First-principles data

When an O atom (neighbours Zn at 1.95 Å (which has 4 O), Zn at 1.95 Å (4 O), Zn at 1.99 Å (3 O), Zn at 2.06 Å (4 O); 2.98 Å from the defect) at an O vacancy (charge 0; the missing O was bonded to 1 Ga and 2 Zn; nearest metals Zn at 1.3 Å, Ga at 1.6 Å, Zn at 1.7 Å, Zn at 3.4 Å and Ga at 3.5 Å) in amorphous Ga-Zn oxide (Ga:Zn = 1:2) is calculated with LAK on r²SCAN geometries (remark: such values missed their lab check; a learned potential made the glass), the C_Q (e²qQ/h) of ¹⁷O is 3.44 MHz and the η (EFG) is 0.73.
When Sc on Ti's site in anatase TiO2 (I41/amd) (charge 0, spin 1/2, about C2v symmetry, nucleus: Sc with 6 O at 2.03 to 2.24 Å, part of the defect, 2.24 Å from the atom with the most spin) is calculated with PBEsol on HSE06 geometries (remark: not checked against measurements; a lower, rearranged state exists), the nuclear quadrupole coupling constant of ⁴⁵Sc is -10.4 MHz.
We ran r²SCAN on interstitial Ni in Si-rich a-SiN:H (13 at.% H) (lowest-energy site per supercell, averaged over supercells) (remark: not checked against measurements; the glass is a bond-switching model; inside a band) and found that its (+2/+1) defect level above the top of the valence band is -0.14 eV.
When gaseous Zr(C15H27N2)(C7H7) (C15H27N2 has SMILES CC(C)(C)c1nc(C(C)(C)C)c(C(C)(C)C)[n-]1, C7H7 has SMILES C1=CC=C[CH-]C=C1) (from the crystal structure (P21/c, Z = 4, primitive cell)) is calculated with r²SCAN on an unrelaxed geometry taken from a crystal, the S = 1 − S = 0 energy difference is 181 kJ mol⁻¹.
When a Ga atom (bonded to 4 O; 3.65 Å from the defect) at interstitial H (charge +1; as a hydroxyl; nearest metals Ga at 2.5 Å, In at 2.6 Å, Ga at 2.6 Å, Ga at 2.7 Å and In at 2.8 Å) in amorphous In-Ga-O with In:Ga = 1:1 is calculated with LAK on r²SCAN geometries (remark: such values missed their lab check; a learned potential made the glass; includes a lasting rearrangement of the glass), the ⁷¹Ga quadrupolar coupling constant C_Q is -8.2 MHz.
We ran HSE on the N(O)–N(O) complex in bixbyite In₂O₃ (Ia3̄, No. 206) (charge +2, spin 1, about C2 symmetry, nucleus: In with 5 O at 2.11 to 2.20 Å and 1 N at 2.47 Å, 2.47 Å from the atom with the most spin, mean of 2 alike) (remark: the isotropic part lacks core polarization) and found that its principal ¹¹⁵In hyperfine coupling constant of smallest magnitude is 52.6 MHz, its indium-115 hyperfine tensor eigenvalue with the second-largest absolute value is 54.0 MHz and its ¹¹⁵In HFC tensor principal value of greatest magnitude is 81.2 MHz.
We ran r²SCAN+rVV10 on the etch step (*O)3Si(OH) + HF(g) + H2O(g) → (*O)3SiF + H2O(g) + H2O(g) (HF replacing OH, with H2O as the proton's relay) on amorphous SiO2 with 2.1 OSiMe3 and 2.1 OH per nm² (at the Si that starts bonded to O at 1.60, O at 1.61, O at 1.62 and O at 1.65 Å, whose 1.62 Å bond breaks, 1.45 nm² cell) (remark: one patch of a glass that a learned potential made; one site of one small amorphous model) and found that its energy of the highest occupied state of the initial slab, referenced to vacuum is -7.00 eV, its E_LUMO (slab, before reaction, vs. vacuum) is -1.40 eV, its vacuum-aligned highest occupied level of the product slab, free of gaseous products is -6.78 eV and its E_LUMO of the reacted slab (E_vac = 0, any gas product removed) is -1.24 eV.
We ran r²SCAN on Si₃Ge:N (P-4m2, [N] = 2.5×10²⁰ cm⁻³, 0.694% of Si sites) (ordered alloy, periodic array of neutral dopants, site beside 4 Si, at the undoped r2SCAN lattice, site symmetry m) (remark: not checked against measurements) and found that its mean normal strain (εxx + εyy + εzz)/3 on freeing the cell is -0.150 %, its c-axis lattice strain upon cell relaxation is -0.172 %, its lattice strain ε⊥c for an unconstrained cell is -0.140 %, its linear lattice dilation per unit dopant density is -5.98 Å3 and its calculated bandgap variation arising from impurity-induced lattice strain alone is -0.008 eV.
We ran HISS on interstitial H near the Al₂SiO₅/GaN(0001) interface (1.8 Å into GaN, measured from its Ga-face (0001) junction with Al₂SiO₅ (interface 1), N coordination 1 at defect charge +1, Ga coordination 1 at defect charge -1) (remark: one site in one model; a metastable level in HSE06; the H stays a proton, with its electrons on the stack's own atoms; the same calculation in HSE06 missed its lab check) and found that its +1/0 trap level above the GaN valence band edge is 3.88 eV.
When the reaction CH3OH* → CH3O* + H* on Ir(111) precovered with 2.9 PF3 per nm² (1.03 nm² cell) is calculated with RPBE//rev-vdW-DF2, the forward activation barrier from the adsorbed reactant is 1.08 eV, the reverse Ea relative to isolated adsorbed products is 0.66 eV and the ΔETS relative to the clean surface (gas-phase reference for both) is 0.29 eV.
When a Ga atom (with a share of the trapped electrons; neighbours O at 1.88, 1.90 and 1.91 Å; nearest metal Ga at 2.38 Å; 2.33 Å from the defect) at interstitial H (charge -1; as a hydroxyl; nearest metals Ga at 2.1 Å, Ga at 2.3 Å, In at 2.4 Å, Zn at 2.7 Å and Zn at 3.2 Å) in amorphous oxide with a metal composition of In:Ga:Zn = 2:3:1 is calculated with r²SCAN (remark: a learned potential made the glass; the structure isn't a minimum in HSE06; metals trap two of the electrons, and in HSE06 such forms are almost never as stable as charge +1), the s-electron gain inside the atomic sphere vs. the same atom with no defect is 0.12.
When a Hf atom (bonded to 7 O at 2.03 to 2.30 Å; bonded to the added O; 3.2 Å into the amorphous HfO2 from the interface) at interstitial O (charge -2; 2.7 Å into the amorphous HfO2 from the interface) in a stack of amorphous In₃GaZn₂O₈ capped with amorphous HfO₂ is calculated with HSE06 ΔSCF (remark: atoms' shifts narrowly missed their lab check; one small model of the interface; includes a wider rearrangement of the stack; atoms move off their sites; the frozen core made Hf's shifts 21% too large in test molecules), the Hf 4f BE shift (reference: mean peak position inside the amorphous HfO₂, defect absent) is -0.23 eV.